Calculated properties

Ba₂YMn₃O₇ (No. 47); r2SCAN+U; net moment 0.00 μB/atom
Sc₃Al (No. 194); DFT (r2SCAN); site moments (Sc) 0.38 μB; site moments (Al) -0.06 μB
Mg9Cu2Al3Si7 (P-6); DFT (r2SCAN); volume 17.7 Å³/atom
Hf₄FeRh₃ (No. 123); DFT (r2SCAN); sizes of spin moments (with spin-orbit coupling, Fe) 1.75 μB
V2WSe6 (C2/m); r2SCAN+rVV10; sizes of spin moments (with spin-orbit coupling, V) 1.17 μB
K₂CaCdSb₂ (No. 115); r2SCAN+rVV10; electron mass (in the ab plane) 0.14 m_e; electron mass (along c) 0.20 m_e
Rb₂K₅O₂I₃ (No. 139); r2SCAN+rVV10; electrons per atom (filled shells, I 5p) 5.7; band centre from the valence band top (filled shells, I 5p) -3.64 eV
BaTi₂F₁₀ (No. 15); DFT (r2SCAN); calculated band gap 4.58 eV
C₁₀H₁₆O₅ (No. 1); r2SCAN+rVV10; mean Bader basin volume (C) 7.1 Å³; mean Bader basin volume (H) 6.4 Å³; mean Bader basin volume (O) 14.1 Å³
CsNbWO₆ (No. 74); DFT (r2SCAN); nearest neighbours (W–O) 1.90 Å; nearest neighbours (Nb–O) 1.96 Å; nearest neighbours (Cs–O) 3.23 Å
C₁₃H₇F₄N (No. 4); r2SCAN+rVV10; electrons per atom (filled shells, C 2p) 2.6; band centre from the valence band top (filled shells, C 2p) -5.30 eV; electrons per atom (filled shells, H 1s) 0.7; band centre from the valence band top (filled shells, H 1s) -6.13 eV; electrons per atom (filled shells, N 2p) 3.5; band centre from the valence band top (filled shells, N 2p) -3.77 eV
Sr₃Mn₂NbO₉ (No. 164); r2SCAN+U; shear modulus 107 GPa; Young's modulus 266 GPa; Poisson ratio 0.24; density 5.64 g/cm³; hydrostatic bulk modulus 173 GPa; universal anisotropy index 0.00